Computed values

formula  space group  system  theory  remark  result
β-Si₃N₄  -  Mg substituting for Si neighboring a Si-on-N antisite defect, charge +1, on the N site with 3 Si at 1.73 Å, atom: Mg with 4 N at 2.05 to 2.52 Å and 2 Si at 2.50 to 2.51 Å, part of the defect  r²SCAN ΔSCF  such values missed their lab check, which had only other elements; the frozen core may make Mg's shifts 10 to 20% too large  Mg 2p core-level binding energy shift relative to substitutional Mg on the Si site in charge state -2 3.77 eV; initial-state contribution to the Mg 2p core-level shift relative to substitutional Mg on the Si site in charge state -2 4.03 eV; final-state component of the Mg 2p CLS (vs. Mg_Si with q = -2) -0.26 eV
Al adatom on Mg(0001)  -  -  r²SCAN+rVV10  -  shortest adatom–Mg bond length at the global-minimum site 2.90 Å; height above the topmost atom of the clean surface at the most stable adsorption site 2.13 Å; size of the adatom's Hirshfeld spin moment at its lowest-energy binding site 0.00 μ_B
CuAu intermetallic  P4/mmm, No. 123  brittle cleavage parallel to the (111) crystallographic plane, Strukturbericht L10, cut through an interlayer gap of 2.23 Å, both terminating planes containing Cu and Au  DFT-r2SCAN  -  rigid-body separation energy E_sep at a crack opening of 1.4 Å 1.679 J/m2; rigid-body separation energy E_sep at a crack opening of 1.9 Å 1.962 J/m2; rigid-body separation energy E_sep at a crack opening of 2.6 Å 2.158 J/m2; rigid-body separation energy E_sep at a crack opening of 3.6 Å 2.249 J/m2; ideal work of separation (rigid, fully separated) 2.273 J/m2
an O vacancy with added 2 H near the interface of amorphous HfO2 on amorphous SiO2  -  2.0 Å into the amorphous HfO2 from interface 1  DFT-r2SCAN  one site in one model; the defect moves or rebonds away from this site; a lower structure may be missing; not checked against measurements  binding energy, positive = bound, referenced to 2 separate H interstitial atoms 3.8 Å into the amorphous HfO₂, at E_F = E_mid(a-HfO₂) -0.95 eV
the reaction SiClF3* → SiClF2* + F* on Mo/Si-terminated tetragonal MoSi2(110)  -  -  RPBE//rev-vdW-DF2  DFT didn't follow the whole path; the reactant is unbound in this method, so this means little  activation energy from the adsorbed reactant 0.80 eV
sublimation 2 Ho(O2CtBu)3(s) → Ho2C30H54O12(g)  -  chain structure, space group P63/m, an ordered model of a disordered crystal  r²SCAN-D4//rev-vdW-DF2  the same calculation in rev-vdW-DF2 missed its lab check on differences between like compounds; the volume may be wrong, to judge by measurements  electronic energy change on sublimation (no vibrational terms) 287.0 kJ/mol; sublimation enthalpy ΔH_sub at 298 K 282.4 kJ/mol
amorphous In-Ga-Zn-O (In:Ga:Zn = 3:1:1)  -  O atom (bonded to 2 In and 1 Ga; 3.11 Å from the defect) at an O vacancy holding two H (charge 0; as two H on metals; the missing O was bonded to 4 In; nearest metals In at 2.1 Å, In at 2.2 Å, In at 2.4 Å, In at 2.6 Å and In at 3.8 Å)  LAK on r²SCAN geometries  such values missed their lab check; a learned potential made the glass; the structure isn't a minimum in HSE06  ¹⁷O QCC (C_Q) 4.01 MHz
zinc-blende BN  -  Ce substituting for B  r²SCAN with HSE06 band edges  not checked against measurements  q_max (stable charge states) 1 e; lower end of the stable charge-state range 0.00 e
reaction of HF with SiF₃(CH₂F) in water to give CH₃F and SiF₄  -  1 M undissociated species in pure water, implicit solvent only  PBE0-D3(BJ)/SMD//B3LYP-D4  checked against only a few measurements; the continuum hydrates HF too weakly  ΔG_rxn at 25 °C -127.9 kJ/mol
V_O with extra H near the Al₂O₃-on-4H-SiC(0001) interface  -  d = 0.8 Å into a-Al₂O₃ from interface 1, 4H-SiC(0001) Si face / a-Al₂O₃  TASK  one site in one model; a metastable level in HSE06; the passivant doesn't stay bonded at the defect; the same calculation in HSE06 missed its lab check  (+3/+2) charge transition level above the VBM of 4H-SiC 0.50 eV
GaAs  F-43m  Te on As's site at the As core of the Lomer edge dislocation, Burgers vector 1/2⟨110⟩, line along ⟨110⟩, glide plane (001), core structure: 5/7 ring, one defect per 16.0 Å of line  DFT-r2SCAN  the crystal between the cell's cores is strongly sheared  nearest-neighbour distance of Te in the bulk, charge state +1 2.68 Å; Löwdin atomic charge on Te in the bulk (q = +1) 0.30 e
rhombohedral Bi2Te3  R-3m  Fe on Bi's site  r²SCAN+rVV10  -  number of unpaired electrons in the 0 charge state 5; number of unpaired electrons in the -1 charge state 4; on-site magnetic moment of Fe in the 0 charge state, integrated over the PAW sphere 3.63 μ_B; on-site magnetic moment of Fe in the -1 charge state, integrated over the PAW sphere 3.40 μ_B